First-principles data

[HSE06 on r2SCAN geometries] a-In-Zn-O (cation ratio In:Zn = 1:3), O atom (of a hydroxyl; neighbours Zn at 2.09 Å (which has 4 O), Zn at 2.13 Å (5 O), In at 2.19 Å (6 O); H at 0.976 Å; 0.98 Å from the defect) at interstitial H (charge -1; as a hydroxyl; nearest metals Zn at 2.3 Å, Zn at 2.5 Å, Zn at 2.6 Å, In at 2.7 Å and Zn at 3.0 Å) (remark: such values missed their lab check; a learned potential made the glass; it may ionize in a larger cell; metals trap two of the electrons, and in HSE06 such forms are almost never as stable as charge +1): quadrupole coupling C_Q of ¹⁷O = -5.14 MHz, field-gradient asymmetry η = 0.33